Simulation summary

compound & space group & measured & theory & electron–phonon mass-enhancement parameter λ & Σλ_ν/λ for the three lowest phonon branches (ν = 1–3) [%] & superconducting transition temperature [K] & anisotropic T_c [K] & McMillan T_c [K] & T_c^AD [K] \\
\hline
MoSi2-type Zr2Pd & I4/mmm & - & r²SCAN & 0.42 & 56 & 0.30 & 0.44 & 0.35 & 0.35 \\
Ta & P-421m & Ta (Im-3m): electron–phonon coupling constant 0.65 (empirical value); Ta (phase not stated): superconducting temperature 4.47 K (crystalline bulk element, uncharged) & r²SCAN & 0.65 & 9 & 2.6 & 3.2 & 2.9 & 3.0 \\